With HSE, we obtain for ZnCdHfGeO6 (R3) (+2.25% biaxial strain in the (0001) plane) a computed band gap E_g of 3.76 eV.
With r²SCAN, we obtain for tetragonal BaTi2SnS6 (#123) a D(E) averaged from about 0.2 eV below to about 0.2 eV above E_F of 0.204 states/eV per atom.
With GGA-PBEsol, we obtain for tetragonal NiFe (#123) a volume per atom of 10.7 Å³/atom.
Calculations on trigonal Na2H (#164) with PBE+D3 yield a D(E) averaged from about 0.2 eV below to about 0.2 eV above E_F of 0.175 states/eV per atom and a mean Fermi velocity ⟨v_F⟩ of 7.619 10⁵ m/s.
With GGA-PBEsol, we obtain for RbCdClI2 (P4/mmm) (at 4 GPa) a computed band gap E_g of 0.17 eV.
Calculations on hexagonal ScNi5 (#191) (ε_[0001] = -0.8%, uniaxial) with GGA-PBE yield a magnetic moment of 0.25 μB per atom.
With GGA-PBEsol, we obtain for WMoCo6 (P-6m2) a D(E) averaged from about 0.2 eV below to about 0.2 eV above E_F of 0.901 states/eV per atom, a spin polarization P close to the Fermi level of -1.57 % and a maximum local spin moment of 0.246 μ_B.
Calculations on rhombohedral YSc3InN5 (#160) with PET-OMat-S (machine-learned potential) yield a wavenumber of the lowest-lying optical phonon at the Brillouin zone centre (negative if imaginary) of 88.45 cm-1.
Calculations on an isolated sheet of InScSTe2 (ε_biax = -1% in plane) with DFT-LDA (remark: without LO-TO splitting) yield an ω_max(Γ) of 290 cm-1.
With r2SCAN+rVV10, we obtain for PbBr2 (Pnma) (-1% uniaxial strain along [100]) a volume per atom of 35.5 Å³/atom.
With SCAN, we obtain for cubic VGe3 (#223) (ε_[111] = +1.6%, uniaxial) (remark: doubtful) an energy relative to the unstrained structure of 0.057 meV per atom and a σ_uniaxial (tensile > 0) of 0.329 GPa.
Calculations on Hg3Zn2S3Se2 (R3m) with Stillinger-Weber (force field) yield a wavenumber of the lowest-lying optical phonon at the Brillouin zone centre (negative if imaginary) of 33.87 cm-1.